DFT results

Crystal & Symmetry & System & Theory & Remark & net magnetic moment of the simulation cell (spin only) [Bohr magnetons] & Maximum local spin moment [Bohr magnetons] \\
\hline
Ba2LaTaO6 & R-3 & Sr dopant on a Ta site, on 1 of 4 sublattice sites & N12 & - & 3 & 0.343 \\
Cd2GeAs4 & Pnma & Mo dopant on a Cd site, on 1 of 8 sublattice sites & rVV10 & doubtful: the moment doesn't fit the electron count, so bands are partly filled on this k-mesh & 1.71 & 1.210 \\